Simulation summary

1. WTi3O8 (Cm), -1.6% biaxial strain in the (001) plane: PBEsol+U calculated electronic band gap 0.00 eV
2. 1T-HfS$_2$, -1.5% biaxial strain in the (0001) plane: PBE0 calculated electronic band gap 2.25 eV [expt.: unstrained HfS2 (P-3m1): band gap = 1.96 eV]
3. ZnTe (F-43m): GW (G₀W₀@PBE) calculated electronic band gap 2.14 eV [expt.: band gap = 2.25 eV (cubic, 300 K)]
4. monoclinic Sc$_3$Y$_2$AlN$_6$ (No. 12): PBEsol (remark: doubtful: the gap is so narrow that the bands may be crossed or inverted) calculated electronic band gap 0.10 eV